DFT results

[PBEsol] LaAg4Al2, (100) film, about 10 Å thick (on the ordered crystal's own axes), with Li for the outermost Ag: work function Φ = 2.92 eV
[HSE12s] trigonal ZrNbCAs (No. 164), (11-20) facet, 8.4 Å film: DOS near E_F (about ±0.2 eV) = 0.217 states/eV per atom
[r2SCAN] NbRh2Al3 (P4/mmm), (110) surface, 6.2 Å film: mean NN distance = 2.569 Å, extent of the slab's atomic coordinates along the surface normal = 4.320 Å, separation of the closest pair of atoms = 2.487 Å
[LDA] tetragonal Ti4In2C (No. 141) (remark: doubtful: it includes the strain energy of another functional's geometry): E_form = -0.51 eV per atom
[optPBE-vdW] TiNi2Si3 (I4/mmm), (101) surface, 7.3 Å film: work function Φ = 4.65 eV
[HSE06] LuScCF2 (C2/m): Debye temperature (elastic) = 410.8 K
[PBEsol] rhombohedral CoCuO3 (No. 148), (11-20) facet, 9.7 Å film (remark: doubtful): work function Φ = 6.01 eV
[r2SCAN+rVV10] monoclinic WO2F2 (No. 9), nanosheet, 2 layers: ionization energy = 9.18 eV
[r2SCAN+D3(BJ)-ATM] Cu4Ge2SeS5 (P1): calculated E_g = 0.38 eV
[r2SCAN+rVV10] Ti2IrRhNi2Al2 (P-4m2), neutral Al vacancy, 32-atom cell: DOS near E_F (about ±0.4 eV) = 0.713 states/eV per atom
[r2SCAN+rVV10] rhombohedral SnSb2Te4 (No. 166): unit-cell edge length a = 4.332 Å, lattice parameter c = 42.10 Å [expt.: a = 4.298, c = 41.57 Å (trigonal)]
[r2SCAN] Co4Ni (Immm): DOS near E_F (about ±0.2 eV) = 0.860 states/eV per atom, spin polarization P close to the Fermi level = -70.37 %, highest spin magnetic moment among all atomic sites = 1.892 Bohr magnetons
[HISS] orthorhombic Cu2Au6In (No. 71): volume per atom = 16.8 Å³ per atom
[r2SCAN] trigonal Zr3IrRh2Zn3 (No. 157), neutral vacancy on the rhodium sublattice (V_Rh), 27-atom cell: mean outward displacement of first-shell atoms from the defect site = -0.008 Å, displacement d_max of the most displaced host atom = 0.090 Å
[HSE06] Sr2N2I (C2/c), O substituting for N, 1 in 12 (remark: doubtful: the cells may differ in a second way, such as a distortion that only some of them made, so their differences needn't come from the stated change): substitution energy = -2.27 eV
[r2SCAN+SOC] tetragonal ordered Sn0.25Ge0.75 (No. 122), neutral interstitial hydrogen atom (H_i), 32-atom cell: DOS near E_F (about ±0.4 eV) = 0.142 states/eV per atom
[PBEsol] monoclinic MoAl4 (No. 8): unit-cell edge length a = 5.238 Å, unit-cell edge length b = 17.69 Å, lattice parameter c = 5.195 Å
[HSE06] tetragonal Sc4Zn (No. 139), lithium substituting for zinc (Li_Zn), 1 in 5: substitution energy = 1.02 eV
[r2SCAN] tetragonal HfTa3WC5 (No. 107): volume per atom = 11.2 Å³ per atom
[optB88-vdW] orthorhombic Ca2Pt2Ge (No. 43), (100) facet, 9.7 Å film (remark: doubtful: it includes the strain energy of another functional's geometry): γ_surf = 1.23 J/m2
[r2SCAN] rhombohedral CsPbBr3 (No. 167): calculated maximum bandgap in the neighbourhood of the Fermi energy = 2.301 eV, calculated gap between the highest occupied and lowest unoccupied levels = 2.301 eV
[vdW-DF3-opt1] monoclinic Ti3V2N4 (No. 12), (110) facet, 11.1 Å film: DOS near E_F (about ±0.2 eV) = 0.512 states/eV per atom
[r2SCAN] Ag2TeS2Se (Cmc21), (010) surface, 8.4 Å film: ionization energy = 5.46 eV
[r2SCAN] tetragonal Zr4RuRh (No. 123), (101) facet, 9.4 Å film: work function Φ = 2.99 eV